{"formula": "chalcopyrite AgInSe2", "sg": "I-42d", "xc": "r2SCAN+rVV10", "K0 [GPa]": 54, "measured": "bulk modulus 42 GPa (chalcopyrite)"}
{"formula": "LiLuS2", "sg": "R-3m", "xc": "PBEsol, at 300 K with vibrations", "finite-temperature volume V at 300 K (DFT-PBEsol, vibrations included) [Å³ per atom]": 19.13}